Computed values

[r²SCAN with spin–orbit coupling] magnesium cadmium selenide MgCd2Se3 in No. 44, holes: 300 K Seebeck coefficient when doped to 1e+18 carriers per cubic centimeter = 529 μV K⁻¹, 300 K Seebeck coefficient when doped to 1e+19 carriers per cubic centimeter = 335 μV K⁻¹, 300 K Seebeck coefficient when doped to 1e+20 carriers per cubic centimeter = 165 μV K⁻¹, 300 K Seebeck coefficient when doped to 1e+21 carriers per cubic centimeter = 58 μV K⁻¹
[HSE06 with spin–orbit coupling] Ag2SiSe3 in Cc, holes: 300 K Seebeck coefficient when doped to 1e+18 carriers per cubic centimeter = 651 μV K⁻¹, 300 K Seebeck coefficient when doped to 1e+19 carriers per cubic centimeter = 453 μV K⁻¹, 300 K Seebeck coefficient when doped to 1e+20 carriers per cubic centimeter = 262 μV K⁻¹, 300 K Seebeck coefficient when doped to 1e+21 carriers per cubic centimeter = 91 μV K⁻¹
[HSE06 with spin–orbit coupling] La2Si2O7 in C2/m, holes: 300 K Seebeck coefficient when doped to 1e+18 carriers per cubic centimeter = 662 μV K⁻¹, 300 K Seebeck coefficient when doped to 1e+19 carriers per cubic centimeter = 464 μV K⁻¹, 300 K Seebeck coefficient when doped to 1e+20 carriers per cubic centimeter = 272 μV K⁻¹, 300 K Seebeck coefficient when doped to 1e+21 carriers per cubic centimeter = 115 μV K⁻¹
[r²SCAN with spin–orbit coupling] yttrium rhodium silicide YRh3Si2 in No. 191, holes (remark: The undoped crystal's own electrons and holes change the coefficient by 10 μV/K or more up to 10²¹ per cm³ at 300 K, up to 10²¹ at 600 K and up to 10²¹ at 900 K, and the second set's often at heavier doping and lower temperature too. Those values, of which some even have their sign reversed, hang on the overlap, and on giving electrons and holes the same relaxation time. HSE06 gives these bands no gap): 300 K Seebeck coefficient when doped to 1e+18 carriers per cubic centimeter = -3 μV K⁻¹, 300 K Seebeck coefficient when doped to 1e+19 carriers per cubic centimeter = -3 μV K⁻¹, 300 K Seebeck coefficient when doped to 1e+20 carriers per cubic centimeter = -3 μV K⁻¹, 300 K Seebeck coefficient when doped to 1e+21 carriers per cubic centimeter = 0 μV K⁻¹
[HSE06 with spin–orbit coupling] stannite-type Cu2ZnGeS4, electrons: 300 K Seebeck coefficient when doped to 1e+18 carriers per cubic centimeter = -297 μV K⁻¹, 300 K Seebeck coefficient when doped to 1e+19 carriers per cubic centimeter = -127 μV K⁻¹, 300 K Seebeck coefficient when doped to 1e+20 carriers per cubic centimeter = -72 μV K⁻¹
[r²SCAN with spin–orbit coupling] Rb4CaBr6 in R-3c, electrons: 300 K Seebeck coefficient when doped to 1e+18 carriers per cubic centimeter = -368 μV K⁻¹, 300 K Seebeck coefficient when doped to 1e+19 carriers per cubic centimeter = -181 μV K⁻¹, 300 K Seebeck coefficient when doped to 1e+20 carriers per cubic centimeter = -53 μV K⁻¹
[r²SCAN with spin–orbit coupling] CaScO(AsO4) in C2/c, holes: 300 K Seebeck coefficient when doped to 1e+18 carriers per cubic centimeter = 716 μV K⁻¹, 300 K Seebeck coefficient when doped to 1e+19 carriers per cubic centimeter = 517 μV K⁻¹, 300 K Seebeck coefficient when doped to 1e+20 carriers per cubic centimeter = 320 μV K⁻¹, 300 K Seebeck coefficient when doped to 1e+21 carriers per cubic centimeter = 120 μV K⁻¹
[HSE06 with spin–orbit coupling] copper mercury aluminum selenide CuHg2AlSe4 in No. 82, electrons: 300 K Seebeck coefficient when doped to 1e+18 carriers per cubic centimeter = -194 μV K⁻¹, 300 K Seebeck coefficient when doped to 1e+19 carriers per cubic centimeter = -62 μV K⁻¹